Calculations on the (1 1 0) surface of tetragonal Ca2PdIn (space group P4/mmm, tetragonal) (5.0 Å film) with LDA (remark: doubtful: it includes the strain energy of another functional's geometry) yield an E_surf of 0.76 J/m2.
Calculations on the (1 0 1) surface of tetragonal Sc2HfP2 (space group P4/mbm, tetragonal) (12.7 Å film) with r2SCAN yield a ⟨dNN⟩ of 2.606 Å, a film thickness measured between the outermost atomic centers of 12.26 Å and a smallest interatomic separation of 2.497 Å.
Calculations on the (11-20) surface of trigonal Cr2Mn (space group P-3m1, trigonal) (9.8 Å film) with MEAM (force field) yield an E_surf of 2.12 J/m2.
With vdW-DF-C09, we obtain for a Mo(V) center (site 1 of 2) in triclinic VSb2Se4 (space group P-1, triclinic) (1 in 4) (remark: doubtful: it includes the strain energy of another functional's geometry) a substitution energy E_sub of 1.72 eV.
Calculations on a Bi(Sn) center (site 1 of 2) in tetragonal Ba4Sn3O10 (space group I4/mmm, tetragonal) (1 in 6) with TPSSh yield a theoretical energy gap between occupied and unoccupied states of 0.000 eV.
Calculations on a Cl(Se) center in monoclinic Sc4BiTe2Se (space group P2/m, monoclinic) (1 in 4) with HSE06 yield a density of electronic states g(E) within roughly 0.4 eV on either side of the Fermi level of 0.370 states/eV per atom.
With rev-vdW-DF2, we obtain for the (11-20) surface of trigonal ordered Hf0.75Ti0.25P (space group P3m1, trigonal) (5.4 Å film) a density of electronic states g(E) within roughly 0.2 eV on either side of the Fermi level of 0.471 states/eV per atom.
With BEEF-vdW, we obtain for triclinic Al2Si2S3O3 (space group P1, triclinic) an E_f of -1.67 eV/atom.
Calculations on a Pb(Au) center in A15 Ti3Au (1 in 8) with OFR2 yield a density of electronic states g(E) within roughly 0.4 eV on either side of the Fermi level of 1.033 states/eV per atom.
With HISS, we obtain for the (10-10) surface of trigonal Mg6PtAg2 (space group P-3m1, trigonal) (16.2 Å film) (remark: doubtful: it includes the strain energy of another functional's geometry) an E_surf of 0.98 J/m2.
With r2SCAN, we obtain for a Ti(Nb) center (site 1 of 3) in orthorhombic Nb5WC2N4 (space group Imm2, orthorhombic) (1 in 10) a substitution energy E_sub of -0.23 eV.
With HSE12s, we obtain for trigonal Ta5WAl2C4 (space group P-3m1, trigonal) a density of electronic states g(E) within roughly 0.4 eV on either side of the Fermi level of 0.257 states/eV per atom.
With LDA, we obtain for a V(Ni)[0] center in orthorhombic CrNiGe (space group Cmcm, orthorhombic) (24-atom cell) a density of electronic states g(E) within roughly 0.4 eV on either side of the Fermi level of 0.662 states/eV per atom, a cell spin magnetic moment of 0.000 Bohr magnetons and a largest single-site spin moment (m_max) of 2.712 Bohr magnetons.
Calculations on Zr3NbSi4C8 (space group Pm) with PBEsol yield a density of electronic states g(E) within roughly 0.4 eV on either side of the Fermi level of 0.219 states/eV per atom.
With PBEsol, we obtain for the (1 1 0) surface of tetragonal MnFe3CoNi (space group P4mm, tetragonal) (5.2 Å film) (remark: doubtful: the run may have ended in a false, metastable or unconverged electronic or spin state) a density of electronic states g(E) within roughly 0.2 eV on either side of the Fermi level of 1.250 states/eV per atom and a spin polarization around the Fermi energy of -52.37 %.
Calculations on tetragonal CaRuCoAs2 (space group I-4m2, tetragonal) with LDA (remark: doubtful: it includes the strain energy of another functional's geometry) yield an E_f of -0.63 eV/atom.
With r2SCAN, we obtain for orthorhombic GaAl2B2N5 (space group Imm2, orthorhombic) a volume of 8.6 Å3/atom.
Calculations on a Bi(Te) center (site 6 of 7) in trigonal ordered Zr0.75Ti0.25Se0.25Te1.75 (space group P3m1, trigonal) (1 in 21) with HSE12s yield a density of electronic states g(E) within roughly 0.4 eV on either side of the Fermi level of 0.269 states/eV per atom.
Calculations on the (1 1 0) surface of monoclinic Sr4RhAg2 (space group C2/m, monoclinic) (4.4 Å film) with r²SCAN+rVV10 (remark: doubtful: it includes the strain energy of another functional's geometry) yield an E_surf of 0.69 J/m2.
Calculations on the (11-20) surface of rhombohedral Sr2RhZn (space group R3m, rhombohedral) (8.6 Å film) with r2SCAN yield a ⟨dNN⟩ of 2.727 Å, a film thickness measured between the outermost atomic centers of 6.574 Å and a smallest interatomic separation of 2.403 Å.
With PBEsol, we obtain for the (0 1 0) surface of orthorhombic Co6Ga5Ge (space group Cmmm, orthorhombic) (6.0 Å film) an E_surf of 1.56 J/m2.
Calculations on a neutral Au vacancy (4-fold site) in Sr3Mg2Au4Ga2 (space group P-3m1) (33-atom cell) with r2SCAN yield an average displacement of first-nearest-neighbor atoms away from the defect site of 0.041 Å and a maximum host-atom displacement of 0.073 Å.
Calculations on a Ca(i)[0] center in alpha-CaB2H8 (space group Fddd, orthorhombic) (44-atom cell) with HSE06 yield a theoretical maximum bandgap in the neighbourhood of the Fermi energy of 5.500 eV, a theoretical energy gap between occupied and unoccupied states of 0.000 eV, a cell spin magnetic moment of 0.000 Bohr magnetons and a largest single-site spin moment (m_max) of 0.000 Bohr magnetons.
Calculations on cubic MgZrRhIn (space group F-43m, cubic) with r²SCAN+SOC yield a me* of 0.76 m_0.